Within r2SCAN molecular dynamics, the recoil ejection of GeF3 from the surface of p(2×2)-reconstructed Ge(100) slab (initially adsorbate-free, tilted dimers) with F added at a surface density of 15.6 nm⁻² (kick along the outward normal to the group GeF3 as a whole, which has 1 Ge-Ge bond to the surface and whose Ge lies 1.12 Å below the highest atom, 1.28 nm² cell at 0 K, one trajectory after a recoil of 3.807 eV) is found to have a GeF$_{3}$ kinetic energy perpendicular to the surface at 24.39 fs of 3.01 eV, a GeF$_{3}$ kinetic energy perpendicular to the surface at 50.54 fs of 2.00 eV, a GeF$_{3}$ kinetic energy perpendicular to the surface at 79.96 fs of 1.23 eV, a GeF$_{3}$ kinetic energy perpendicular to the surface at 125.73 fs of 0.58 eV and a GeF$_{3}$ kinetic energy perpendicular to the surface at 184.57 fs of 0.40 eV.